Computed values

* Ba3Ga2O6 (#139): r²SCAN (remark: has imaginary modes) phonon ω_min (imaginary modes negative) -223 cm-1, ω_max 636 cm-1, zone-center wavenumber νLO of the highest longitudinal mode 636 cm-1
* LiGeBO4 (#82), valence-band holes: HSE06 with spin–orbit coupling thermopower at 600 K for a doping level of 1e+18 cm⁻³ 887 uV/K, thermopower at 600 K for a doping level of 1e+19 cm⁻³ 689 uV/K, thermopower at 600 K for a doping level of 1e+20 cm⁻³ 491 uV/K, thermopower at 600 K for a doping level of 1e+21 cm⁻³ 293 uV/K
* ordered Hf0.75Zr0.25S2 (#166): r²SCAN+rVV10 binding energy per atom relative to free atoms (SOC included) 5.91 eV/atom
* ZrNbP (#62): r²SCAN pressure derivative of the highest mode frequency 3.8 cm-1/GPa, mode Grüneisen parameter of the highest-frequency phonon 1.77, minimum of −∂ln ωi/∂ln V over modes with ωi ≥ 50 cm-1 1.2, bulk modulus B 180 GPa
* Ta4C3N (#221), carbon 1s core state: HSE Fermi-level-referenced binding energy (BE) 282.84 eV
* kyawthuite (BiSbO4): r²SCAN one-dimensional r.m.s. amplitude of vibration of bismuth atoms at 0 K 0.032 Å, one-dimensional r.m.s. amplitude of vibration of antimony atoms at 0 K 0.029 Å, one-dimensional r.m.s. amplitude of vibration of oxygen atoms at 0 K 0.055 Å
* Zr2B (#166): r²SCAN intraband plasma frequency Ωp 3.7 eV, square root of the mean-square Fermi velocity 0.41 ×10⁶ m/s, electronic density of states N(EF) for both spin directions 0.52 per eV per atom, electron-phonon interaction constant λel-ph 0.53, transport EPC parameter 0.53, phonon energy ħω where cumulative λtr(ω) reaches λtr/2 16 meV
* NaBe4SbO7 (P63mc), at 300 K: r²SCAN phonon frequency below which 50% of the heat is carried for a grain size of 100 nm 174 cm-1, phonon frequency below which 90% of the heat is carried for a grain size of 100 nm 491 cm-1
* Mg2PtSi (#194): r²SCAN vibrational free energy F_vib at T = 50 K 40 meV per atom, vibrational free energy F_vib at T = 100 K 37 meV per atom, vibrational free energy F_vib at T = 200 K 22 meV per atom, vibrational free energy F_vib at T = 298 K -3 meV per atom, vibrational free energy F_vib at T = 600 K -121 meV per atom, vibrational free energy F_vib at T = 1000 K -335 meV per atom
* La2YInO6 (#14), at 300 K: r²SCAN Λ_median of heat-carrying phonons 31 nm, median group speed of heat-conducting phonon modes 2.7 km/s, median relaxation time τ of the heat carriers 10 ps
* GdRe4Si2 (#58): r²SCAN one-dimensional r.m.s. amplitude of vibration of gadolinium atoms at 298 K 0.066 Å, one-dimensional r.m.s. amplitude of vibration of rhenium atoms at 298 K 0.052 Å, one-dimensional r.m.s. amplitude of vibration of silicon atoms at 298 K 0.062 Å
* CuNbF6 (Fm-3m), holes: r²SCAN with spin–orbit coupling (remark: The undoped crystal's own electrons and holes change the coefficient by 10 μV/K or more up to 10¹⁹ per cm³ at 600 K and up to 10²⁰ at 900 K, and the second set's often at heavier doping and lower temperature too. Those values hang on the gap, and on giving electrons and holes the same relaxation time. r2SCAN usually makes a gap too narrow. HSE06 gives these bands a gap of 1.89 eV) peak relaxation-time-normalized power factor at 300 K 34 ×10¹⁰ W/(m K² s), peak relaxation-time-normalized power factor at 600 K 31 ×10¹⁰ W/(m K² s), peak relaxation-time-normalized power factor at 900 K 25 ×10¹⁰ W/(m K² s)